{"compound": "ruthenium oxide", "space_group": "P42/mnm", "system": "interstitial B (B(i)) diffusion, transition state (highest barrier) for 3D diffusion, B surrounded by 4 O, host Ru off its lattice positions", "method": "r2SCAN", "remark": "run without spin, though r2SCAN would give the crystal moments", "lower vibrational energy ħω of B perpendicular to the migration path (host atoms fixed) [meV]": 89, "higher B vibrational frequency ħω normal to the jump path in a rigid host lattice [meV]": 110}
{"compound": "cobalt monosilicide", "space_group": "P213", "system": "B interstitial, lowest-energy site, B coordinated by 3 Si and 4 Co", "method": "r2SCAN", "B vibrational energy ħω (lowest of three modes, frozen host lattice) [meV]": 75, "ħω_2 of B in the frozen host (ω1 ≤ ω2 ≤ ω3) [meV]": 92, "highest B vibrational frequency ħω in the rigid-lattice approximation [meV]": 92}
{"compound": "AlSc", "space_group": "Pm-3m", "system": "interstitial B (B(i)) diffusion, highest saddle point for 3D diffusion, B coordinated by 3 Al and 2 Sc, host Al displaced from lattice sites", "method": "r2SCAN", "lower vibrational energy ħω of B perpendicular to the migration path (host atoms fixed) [meV]": 51, "higher B vibrational frequency ħω normal to the jump path in a rigid host lattice [meV]": 78}
{"compound": "Ni2Al3", "space_group": "P-3m1", "system": "interstitial B, another low site, B next to 3 Ni and 4 Al, host Al displaced off the lattice sites, 1.22 Å from the nearest ideal Al site", "method": "r2SCAN", "B vibrational energy ħω (lowest of three modes, frozen host lattice) [meV]": 47, "ħω_2 of B in the frozen host (ω1 ≤ ω2 ≤ ω3) [meV]": 47, "highest B vibrational frequency ħω in the rigid-lattice approximation [meV]": 57}